Q: What does r2SCAN+rVV10 give for C4Br2F6Te in C2/c (1.5 GPa)?
A: The mean atomic volume is 16.1 Å3/atom.

Q: What does hybrid DFT (HSE06) give for Cs2Tl3I2Br3 in C2/m?
A: The mean atomic volume is 46.5 Å3/atom.

Q: What does DFT-PBEsol give for HfNiSi3 in P2/m?
A: The mean atomic volume is 14.6 Å3/atom.

Task: estimate the hybrid DFT (HSE06) result for Na3InCl6 in R3.
Answer: mean atomic volume 25.5 Å3/atom